DFT results

crystal	space group	functional	result
AlIn<sub>2</sub>P<sub>3</sub>	I-4m2, tetragonal	the study of doping limits (r2SCAN+rVV10, against HSE06's band edges)	n-type pinning energy below the CBM -0.23 eV; p-type doping limit relative to the valence band maximum -0.22 eV
ZrBiO<sub>4</sub>	P-1, triclinic	the study of doping limits (r2SCAN, against HSE06's band edges)	n-type pinning energy below the CBM 1.02 eV; p-type doping limit relative to the valence band maximum 1.04 eV
GaAlSb2	R3m	the study of doping limits (r2SCAN+rVV10, against HSE06's band edges)	n-type pinning energy below the CBM -0.27 eV; p-type doping limit relative to the valence band maximum -0.70 eV; lower of the two doping limits, each measured into the gap from its band edge -0.70 eV
bismuth oxyselenide	I4/mmm, tetragonal	the study of doping limits (r2SCAN, against HSE06's band edges)	n-type pinning energy below the CBM -0.46 eV; p-type doping limit relative to the valence band maximum 0.20 eV
Sb<sub>2</sub>TeSe<sub>2</sub>	R-3m, rhombohedral	the study of doping limits (r2SCAN+rVV10, against HSE06's band edges)	n-type pinning energy below the CBM 0.366 eV; p-type doping limit relative to the valence band maximum -0.16 eV
Sr2Ti6O11N2	Cm	the study of doping limits (r2SCAN, against HSE06's band edges)	n-type pinning energy below the CBM 0.70 eV; p-type doping limit relative to the valence band maximum 2.60 eV; lower of the two doping limits, each measured into the gap from its band edge 0.70 eV
NaGeSbO<sub>5</sub>	C2/c, monoclinic	the study of doping limits (r2SCAN, against HSE06's band edges)	n-type pinning energy below the CBM -0.30 eV; p-type doping limit relative to the valence band maximum 1.27 eV
příbramite (CuSbSe2)	Pnma	the study of doping limits (r2SCAN+rVV10, against HSE06's band edges)	n-type pinning energy below the CBM 0.48 eV; p-type doping limit relative to the valence band maximum -0.31 eV
Ca<sub>5</sub>P<sub>8</sub>	C2/m, monoclinic	the study of doping limits (r2SCAN, against HSE06's band edges)	n-type pinning energy below the CBM -0.23 eV; p-type doping limit relative to the valence band maximum -0.08 eV; lower of the two doping limits, each measured into the gap from its band edge -0.23 eV
SnIn<sub>2</sub>ZnSb<sub>4</sub>	I-42m, tetragonal	the study of doping limits (r2SCAN, against HSE06's band edges)	n-type pinning energy below the CBM -0.158 eV; p-type doping limit relative to the valence band maximum -0.12 eV
AlBa<sub>3</sub>Sb<sub>3</sub>	Cmce, orthorhombic	the study of doping limits (r2SCAN+rVV10, against HSE06's band edges)	n-type pinning energy below the CBM -0.18 eV; p-type doping limit relative to the valence band maximum -0.07 eV
LTON	I2<sub>1</sub>2<sub>1</sub>2<sub>1</sub>, orthorhombic	the study of doping limits (r2SCAN, against HSE06's band edges)	n-type pinning energy below the CBM 0.68 eV; p-type doping limit relative to the valence band maximum 1.57 eV; lower of the two doping limits, each measured into the gap from its band edge 0.68 eV
ordered Cd<sub>0.125</sub>Zn<sub>0.875</sub>O	Cm, monoclinic	the study of doping limits (r2SCAN, against HSE06's band edges)	n-type pinning energy below the CBM -1.58 eV; p-type doping limit relative to the valence band maximum 0.15 eV
ordered Sn<sub>0.8</sub>Ge<sub>0.2</sub>Te<sub>0.8</sub>Se<sub>0.2</sub>	R3m, rhombohedral	the study of doping limits (r2SCAN+rVV10, against HSE06's band edges)	n-type pinning energy below the CBM 0.591 eV; p-type doping limit relative to the valence band maximum -0.74 eV
AgCuCdSiTe4	I-4	the study of doping limits (r2SCAN, against HSE06's band edges)	n-type pinning energy below the CBM 0.70 eV; p-type doping limit relative to the valence band maximum 0.00 eV; lower of the two doping limits, each measured into the gap from its band edge 0.00 eV
perovskite TmLaO<sub>3</sub>	-	the study of doping limits (r2SCAN, against HSE06's band edges)	n-type pinning energy below the CBM 1.04 eV; p-type doping limit relative to the valence band maximum 0.80 eV
Cu2ZnIn2S5	Cm	the study of doping limits (r2SCAN, against HSE06's band edges)	n-type pinning energy below the CBM 0.20 eV; p-type doping limit relative to the valence band maximum 0.12 eV; larger of the n-type and p-type doping limits 0.20 eV
AlZn<sub>2</sub>AgO<sub>4</sub>	I-42m, tetragonal	the study of doping limits (r2SCAN, against HSE06's band edges)	n-type pinning energy below the CBM 0.23 eV; p-type doping limit relative to the valence band maximum 0.91 eV
barium hexatitanate	P-1, triclinic	the study of doping limits (r2SCAN, against HSE06's band edges)	n-type pinning energy below the CBM 0.13 eV; p-type doping limit relative to the valence band maximum 1.80 eV
Ru2Ge3	P-4c2	the study of doping limits (r2SCAN, against HSE06's band edges)	n-type pinning energy below the CBM 0.22 eV; p-type doping limit relative to the valence band maximum -0.39 eV
Si<sub>2</sub>BSb	I-42d, tetragonal	the study of doping limits (r2SCAN, against HSE06's band edges)	n-type pinning energy below the CBM -0.08 eV; p-type doping limit relative to the valence band maximum 0.22 eV; larger of the n-type and p-type doping limits 0.22 eV
Ga<sub>2</sub>AgLiS<sub>4</sub>	Pc, monoclinic	the study of doping limits (r2SCAN, against HSE06's band edges)	n-type pinning energy below the CBM 1.11 eV; p-type doping limit relative to the valence band maximum 0.36 eV; lower of the two doping limits, each measured into the gap from its band edge 0.36 eV
ordered HgSn<sub>0.5</sub>Si<sub>0.5</sub>P<sub>2</sub>	I-4, tetragonal	the study of doping limits (r2SCAN, against HSE06's band edges)	n-type pinning energy below the CBM -0.19 eV; p-type doping limit relative to the valence band maximum 0.44 eV
Ga4GeSb2Te	I-42m	the study of doping limits (r2SCAN+rVV10, against HSE06's band edges)	n-type pinning energy below the CBM 0.57 eV; p-type doping limit relative to the valence band maximum -0.05 eV; lower of the two doping limits, each measured into the gap from its band edge -0.05 eV